Calculated properties

We ran transition-state theory on r²SCAN+rVV10 (no better than guessing on published processes) on the initial uptake of (2,4-dimethylpentadienyl)(ethylcyclopentadienyl)ruthenium after the inhibitor aniline (100 Pa; a layer with a one-molecule gap in each cell wherever it stays) on pristine TiN(100) compared to amorphous Si3N4 bearing NH2 (4.3 nm⁻²) and NH (4.3 nm⁻²) (precursor at 10 Pa) (remark: this method missed its lab check on sticking probabilities; first steps on ideal surfaces, not a film's selectivity; one patch of a glass that a learned potential made; the slab has a lower form; this approach missed its lab check on selectivity; uptake on Si3N4 may be too low; uptake on TiN(100) is rough) and found that its log10 of the uptake rate on TiN(100) over that on Si3N4 (250 °C) is -25.4 and its log10 of the uptake rate on TiN(100) over that on Si3N4 (350 °C) is -22.3.